First-principles data

PBEsol predicts that magnesium tin fluoride (MgSnF<sub>6</sub>) in P312 has a lowest zone-center optical phonon frequency (negative if imaginary) of 123.2 cm-1, a direction-averaged optical dielectric constant of 2.191, a directionally averaged long-wavelength refractive index of 1.480 and an optical birefringence (extraordinary minus ordinary) of 0.007.